1. Cs$_{2}$Te (space group Fm$\bar{3}$m): DFT (LDA) Poisson's ratio (Hill average) 0.365, longitudinal speed of sound in a polycrystal 2.151 km/s, transverse speed of sound in a polycrystal 0.991 km/s, elastic Debye temperature 88.15 K
2. Pd$_{9}$In$_{2}$Sn (space group P$\bar{3}$m1), same cell size and shape as Ag$_{9}$In$_{2}$Sn: DFT (PBEsol) (remark: doubtful) density of states within about 0.4 eV of the Fermi level 0.643 states/eV per atom
3. Y$_{2}$NiCoO$_{6}$ (space group P$\bar{6}$m2): DFT (PBE) (remark: not the ground state) density of states within about 0.2 eV of the Fermi level 0.716 states/eV per atom, spin polarisation near the Fermi level -68.34 %, largest spin moment on one atom 1.735 μB
4. Ga$_{6}$Se$_{7}$ (space group P2$_{1}$/m): DFT (PBE) energy of formation -0.4 eV/atom
5. MoWTe$_{4}$, nanosheet, isotropic in-plane strain of +1.5%: DFT (LDA) calculated band gap 1.1 eV
6. RhCu (space group Pmma): DFT (PBE) density of states within about 0.2 eV of the Fermi level 1.247 states/eV per atom, mean Fermi velocity 2.636 10⁵ m/s, spin polarisation near the Fermi level -13.98 %, shear modulus (Hill average) 58.53 GPa, Young's modulus (Hill average) 158.4 GPa, largest spin moment on one atom 0.664 μB
7. Mo$_{3}$VTe$_{8}$ (space group P$\bar{6}$m2), +1.5% biaxial strain parallel to (0001): DFT (LDA) net moment 0.1 μB/atom
8. Ni$_{6}$AuCu$_{2}$Sn$_{3}$ (space group P$\bar{3}$m1), under biaxial strain of +2% in the (0001) plane, other dimensions fixed: MACE-MPA-0 (machine-learned potential) energy relative to the unstrained cell 11.55 meV/atom, mean in-plane stress, positive in tension 6.267 GPa